Computed values

compound, method, remark, adatom binding energy relative to the free atom (negative = bound) [eV]
single Cr atom adsorbed on Ag(100), DFT-PBEsol, the same calculation in r2SCAN+rVV10 missed its lab check on metal adatoms, -2.305
Os on graphene (one adsorbed atom), rev-vdW-DF2, the same calculation in r2SCAN+rVV10 missed its lab check on metal adatoms, -1.162
"Ni adatom on monolayer MoS₂, biaxial tensile strain ε = 3%, single-adatom limit", DFT-PBEsol, the same calculation in r2SCAN+rVV10 missed its lab check on metal adatoms, -4.155
isolated Mg atom adsorbed on the basal plane of single-layer 1T-SnS₂, rev-vdW-DF2, the same calculation in r2SCAN+rVV10 missed its lab check on metal adatoms, -2.220
isolated N adatom on siloxane-terminated α-quartz SiO₂(0001), rev-vdW-DF2, "not checked against measurements; the adatom is metastable, as it's lower once it enters or rearranges the surface", -0.074
single Al atom adsorbed on Pt(100), RPBE, the same calculation in r2SCAN+rVV10 missed its lab check on metal adatoms, -5.477
a single Co adatom on Ru(0001) with Au in a quarter of its top layer, RPBE, the same calculation in r2SCAN+rVV10 missed its lab check on metal adatoms; the added element's arrangement is assumed, -3.558
single Y adatom on clean InP(110), r2SCAN+rVV10, "this method missed its lab check on metal adatoms; a lower site may have been missed; the adatom is metastable, as it's lower once it enters or rearranges the surface; it lies within the top layers, so is no ordinary adatom", -4.864
single Au adatom on 3% biaxially tensile-strained Al(111), DFT-PBEsol, the same calculation in r2SCAN+rVV10 missed its lab check on metal adatoms, -3.930
one Sn atom adsorbed on O-covered TiN(111) (1 ML O at the positions of the next N plane), rev-vdW-DF2, the same calculation in r2SCAN+rVV10 missed its lab check on metal adatoms; an idealized termination, -3.133
single W atom adsorbed on Pd(100), DFT-PBEsol, "the same calculation in r2SCAN+rVV10 missed its lab check on metal adatoms; the adatom is metastable, as it's lower once it enters or rearranges the surface", -7.767
single Pd atom adsorbed on Rh(110), DFT-PBEsol, the same calculation in r2SCAN+rVV10 missed its lab check on metal adatoms, -4.506
single Nb atom adsorbed on Mg(0001), r2SCAN+rVV10, this method missed its lab check on metal adatoms, -2.622
a single Zn adatom on bare AlN(10-10), rev-vdW-DF2, the same calculation in r2SCAN+rVV10 missed its lab check on metal adatoms, -0.751
isolated V adatom on W(110), RPBE, the same calculation in r2SCAN+rVV10 missed its lab check on metal adatoms; functionals disagree on its spin, -4.502
isolated Mn adatom on clean wurtzite ZnO(10-10), r2SCAN+rVV10, "this method missed its lab check on metal adatoms; the adatom is metastable, as it's lower once it enters or rearranges the surface", -2.391